| crystal | case | functional | remark | initial-state O 1s binding-energy shift (relative to its element's mean in the defect-free film) [eV] | initial-state O 1s binding-energy shift (relative to the same atom without the defect) [eV] |
|---|---|---|---|---|---|
| non-crystalline In-Zn oxide of metal composition In:Zn = 1:2 | O atom (bonded to 2 In and 2 Zn; 2.97 Å from the defect) at interstitial H (charge +1; as a hydroxyl; nearest metals Zn at 2.5 Å, Zn at 2.5 Å, In at 2.7 Å, In at 2.9 Å and Zn at 3.1 Å) | r2SCAN meta-GGA | not checked against measurements; a learned potential made the glass; includes a lasting rearrangement of the glass; without the cell's charged background, about 0.2 eV higher per unit of positive charge; with the core hole its sign may differ | -0.07 | 0.22 |